Calculated properties

Compound  Case  Functional  Remark  Energy relative to the wurtzite phase [meV per formula unit]
zinc blende GaN co-doped with 25% Ca and 25% Ge on the cation sites  stress-free, one quasi-random Ga24Ca12Ge12N48 cell  r2SCAN+rVV10  not checked against measurements  73.2
hexagonal Al0.75Sc0.25N (layered, basal planes fixed flat) with site occupancies of 4.17% Hf (cation) and 4.17% C (anion)  stress-free, one quasi-random Al34Sc12Hf2C2N46 cell  HSE06 on r2SCAN+rVV10 geometries  not checked against measurements  100.1
zinc blende ZnS doped with 25% Ca on the cation sites  stress-free, one quasi-random Zn36Ca12S48 cell  DFT-LDA  not checked against measurements  29.0
AlN:Ga,La (4.17 and 4.17 cat%, respectively), layered hexagonal structure with the layers fixed flat  stress-free, one quasi-random Al44Ga2La2N48 cell  r2SCAN+rVV10  not checked against measurements  276.6
zinc blende GaN co-doped with 37.5% Zn and 12.5% Mo on the cation sites  stress-free, one quasi-random Ga24Zn18Mo6N48 cell  r2SCAN meta-GGA  not checked against measurements; a structure wasn't relaxed in its final electronic state; a structure has almost no gap, so the k-mesh may be too coarse; sensitive to the k-mesh or electronic state  -42.7
rs-AlN with 37.5 cation% Mg and 12.5 cation% Mo  stress-free, one quasi-random Al24Mg18Mo6N48 cell  HSE06 on r2SCAN+rVV10 geometries  the same calculation in r2SCAN+rVV10 missed its lab check; an electronic state is unsure; a structure has almost no gap, so the k-mesh may be too coarse  11.4
zinc blende BeO  stress-free  DFT (PBEsol)  not checked against measurements  13.4
rock salt GaN with Mg on 18.8% of the cation sites and compensating vacancies on 6.25% of the N sites  stress-free, one quasi-random Ga39Mg9N45 cell  DFT-LDA  the same calculation in r2SCAN+rVV10 missed its lab check  424.8